Calculated properties

Crystal & Space group & Method & Remark & Cell volume per atom [Å3/atom] \\
\hline
ordered BaTe₀.₂₅Se₀.₇₅ & Im-3m & r2SCAN meta-GGA & - & 33.3 \\
Zr₅Ta₃C₄ & Cm & HSE06 hybrid DFT & - & 15.7 \\
BaSrSi₃ & Amm2 & DFT (PBEsol) & - & 25.2 \\
Sc₂FeCo₃ & P6₃/mmc & r2SCAN meta-GGA & doubtful & 14.0 \\
MgLiCuSiSTe₃ & P1 & PBE0 & - & 26.2 \\
TaW₂SnS₈ & Cm & rVV10 & - & 20.3 \\
Pb2Sb2O4ICl & Amm2 & MACE-MPA-0 (machine-learned potential) & - & 21.5 \\
ordered Zr₀.₇₅Ti₀.₂₅PtPd₂ & I4/mmm & r2SCAN meta-GGA & - & 15.8 \\